First-principles data

Ge(110), with one H on each top Ge atom, etch step (*Ge)(*GeH)GeBr2 + HBr(g) → (*Ge)GeBr3 + *GeH2 (HBr breaking the Ge-Ge chain bond; once the site has reacted with 1 HBr), 1.36 nm² cell by HSE06-D3(BJ)//r2SCAN+rVV10 (remark: its k-points omit Γ, so the gap may be too wide; other bonds change too) -> calculated thin-slab band gap including surface states at the transition state 0.96 eV
α-quartz SiO2(10-10) with 7.6 vicinal silanols per 100 Å², etch step (*O)SiF3 + HF(g) + H2O(g) → *OH + H2O(g) + SiF4(g) (HF breaking the last Si-O back bond, with H2O as the proton's relay; once the site has reacted with 2 HF), 1.31 nm² supercell by HSE06-D3(BJ)//r2SCAN+rVV10 -> calculated initial thin-slab band gap including surface states 7.28 eV, position of the slab's highest filled level prior to reaction, with the vacuum level set to zero -9.28 eV, energy of the lowest unoccupied state of the initial slab, referenced to vacuum -2.00 eV, calculated thin-slab band gap including surface states after the reaction step and removal of any gaseous product 7.42 eV, top of the slab's occupied states relative to vacuum at the end of the step, with any evolved gas removed -9.48 eV, E_LUMO of the reacted slab (E_vac = 0, any gas product removed) -2.06 eV